DFT results

Task: estimate the r2SCAN+U+rVV10 shifted to the HSE06 gap result for rhombohedral Tl$_{2}$PbMnBr$_{6}$ in R$\bar{3}$.
Answer: long-wavelength index of refraction 2.13, optical permittivity ε$_{opt}$ 4.54, RI at 589 nm 2.23, Δn(λ → ∞) 0.076, birefringence at 589 nm 0.088 and Abbe number V$_{d}$ 16